With r2SCAN+rVV10, we obtain for W on Cd's site in wurtzite CdSe (space group P63mc) a distance from the W atom to its nearest neighbour, Se (charge +1) of 2.48 Å and a displacement of the W atom from the lattice site (charge +1) of 0.10 Å.
With r2SCAN+rVV10, we obtain for a tungsten substitutional on germanium (W_Ge) in cristobalite-like GeSe2 (space group I-42d, #122) a distance from the W atom to its nearest neighbour, Se (charge +2) of 2.34 Å, a displacement of the W atom from the lattice site (charge +2) of 0.02 Å, a distance from the W atom to its nearest neighbour, Se (charge +1) of 2.36 Å, a displacement of the W atom from the lattice site (charge +1) of 0.01 Å, a distance from the W atom to its nearest neighbour, Se (charge 0) of 2.35 Å and a displacement of the W atom from the lattice site (charge 0) of 0.01 Å.